Computed values

the gas-phase dissociative electron attachment e⁻ + Al(CH2Ph)Cl2 → Al(CH2Ph)Cl⁻ + Cl was studied in CCSD(T)//ωB97X-D3(BJ) (remark: not checked against measurements), where its 0 K thermochemical limit for the reaction equals 3.18 eV.
A free-standing (111) nanofilm (thickness 2.97 nm) of TaC [Fm-3m, No. 225] (23 atomic layers, both faces Ta-terminated, 300 K, current along [10-1]) was studied in r2SCAN (remark: not checked against measurements), where its ballistic conductance per unit width at E − EF = -0.2 eV equals 23.6 G₀/nm, its ballistic conductance per unit width at E − EF = -0.1 eV equals 22.9 G₀/nm, its ballistic conductance per unit width at E − EF = +0.1 eV equals 20.3 G₀/nm and its ballistic conductance per unit width at E − EF = +0.2 eV equals 23.3 G₀/nm.
The band of the bend of OH bonded to Si (mixed with the Si-O stretch of OH bonded to Si; motion of the slab's own bonds; one mode per cell) at the reacting site before the step O-SiMe3* + ZrCp(NMe2)3 → O-Zr(C5H5)(NMe2)2* + SiMe3(NMe2) (earlier: SiMe3(NMe2) binds at O-H and loses NMe2 as HNMe2) on hydroxylated α-cristobalite SiO2(101) (single silanols, 4.9 OH/nm²) (1.6 nm² cell) was studied in r²SCAN+rVV10 (remark: such values missed their lab check in r2SCAN+rVV10), where its harmonic vibrational frequency equals 980 cm-1.
the reaction AlCl3* → AlCl2* + Cl* on Al-terminated Al3Ti(110) precovered with 17.1 Al per nm² (1.4 nm² cell) was studied in harmonic transition-state theory on optB88-vdW//rev-vdW-DF2 (remark: the same calculation in rev-vdW-DF2 missed its lab check on clean surfaces' barriers; may be too fast, as any rise to the separated fragments isn't counted), where its log10 of the reactive sticking coefficient at 300 °C equals 0.0.
Within PBE0-D3(BJ)//ωB97X-D3(BJ), the gas-phase abstraction Rh(EtCp)(chd) + CH3 → Rh(cyclo[CH2CHCHCHCHCH])(EtCp) + CH4 (chd: 1,3-cyclohexadiene) (remark: the same calculation in ωB97M-V missed its lab check on transition metals' reaction enthalpies) is found to have a heat of reaction ΔH at 298 K of -92.1 kJ mol⁻¹.
the gas-phase insertion pathway from Al(CH3)3 + SiHCl to Al(SiHClCH3)(CH3)2 was studied in collision theory for hard spheres 5 Å across (remark: not checked against measurements; no saddle was found, and the real rate may be far lower; may be far slower at low pressure), where its log10 of an upper limit on the rate constant (cm³ molecule⁻¹ s⁻¹) at 100 °C in the high-pressure limit equals -9.4, its log10 of an upper limit on the rate constant (cm³ molecule⁻¹ s⁻¹) at 200 °C in the high-pressure limit equals -9.4, its log10 of an upper limit on the rate constant (cm³ molecule⁻¹ s⁻¹) at 300 °C in the high-pressure limit equals -9.3 and its log10 of an upper limit on the rate constant (cm³ molecule⁻¹ s⁻¹) at 400 °C in the high-pressure limit equals -9.3.
Sc on Hf's site next to interstitial H in HfO2 [Pca21] (charge -1, spin 1/2, about C1 symmetry, nucleus: H with 1 O at 1.03 Å, 2 Hf at 2.32 to 2.57 Å and 1 Sc at 2.39 Å, part of the defect and with the most spin) was studied in HSE06 (remark: this charge is never the stable one; the electron may be partly the host's own), where its ¹H isotropic hyperfine coupling constant equals 17.2 MHz, its ¹H anisotropic hyperfine constant b (A∥ = a + 2b) equals 21.3 MHz, its Voronoi spin population of the atom equals 0.258 electrons, its s-orbital spin population in the atom's PAW sphere equals 0.006 electrons and its p contribution to the site's PAW-sphere spin magnetisation equals 0.017 electrons.
Within r²SCAN + T-matrix and Boltzmann transport, interstitial Zn in zinc-blende GaSb [F-43m] (neutral, 1e20 defects/cm³) (remark: this method missed its lab check) is found to have a κ_lat at 300 K with defect-induced IFC changes alone (defect mass set to zero) of 17.9 W/m-K.
Within LAK on r²SCAN geometries, an In atom (bonded to 4 O; to 6 O without the defect; 2.81 Å from the defect) at interstitial H (charge -1; as H on metal; nearest metals Zn at 1.7 Å, In at 2.0 Å, Zn at 2.7 Å, In at 2.8 Å and Zn at 2.9 Å) in a-InZnO (In:Zn = 1:2) (remark: such values missed their lab check, which had only other elements; a learned potential made the glass; usually not the lowest form at this charge; includes a lasting rearrangement of the glass) is found to have a ¹¹⁵In quadrupolar coupling constant C_Q of -417 MHz.
Within BEEF-vdW on rescaled rev-vdW-DF2 geometries, In substituting for one Ti atom at a depth of 0.4 Å in Si/Ti-terminated TiSi(210) (axes b < c < a) (remark: the same calculation in rev-vdW-DF2 missed its lab check on pure metals) is found to have a ΔE for host + InH3(g) → host with In in place of one Ti + 3/2 H2(g) + Ti(s) of -0.34 eV and an E_seg (vs. equivalent site 5.1 Å deep, negative when this site is preferred) of -2.48 eV.
Within HSE06 (relaxed in HSE06), substitutional F on the O site in amorphous Ga-Zn-O (Ga:Zn = 5:1) (at an O site originally bonded to Ga at 1.90 Å, Ga at 1.92 Å, Zn at 2.01 Å, Zn at 2.12 Å, Fermi level at the conduction band minimum, against ½F2 and ½O2) (remark: a learned potential made the glass; not checked against measurements; one site in one model; includes a lasting rearrangement of the glass) is found to have an energy required to form the defect in charge state +1 of -0.36 eV.
An In atom (bonded to 6 O at 2.09 to 2.47 Å) in amorphous mixed oxide of indium, gallium and zinc in the atomic proportions 1:3:2 (defect-free, quenched sample 6) was studied in r²SCAN with semicore states (remark: such values missed their lab check, which had only other elements; a learned potential made the glass), where its ¹¹⁵In quadrupolar coupling constant C_Q equals 282 MHz.